Simulation summary

a-Si<sub>3</sub>N<sub>4</sub> slab carrying 4.3 F and 4.3 NH per nm² of surface, etch step (*N)SiF3 + H(g) → *NH + SiF3(g) (H• breaking the last Si-N back bond, from the N side; once the site has reacted with 2 HF), at a site with one Si that starts bonded to F at 1.57, F at 1.58, F at 1.58 and N at 1.67 Å, whose 1.67 Å bond breaks, 1.16 nm² cell / r²SCAN+rVV10 (remark: its edge-sharing tetrahedra may be unusually reactive; one patch of a glass that a learned potential made; one site of one small amorphous model; the surface is metastable, as it has a lower form) / new N-H bond length in the product: 1.01 Å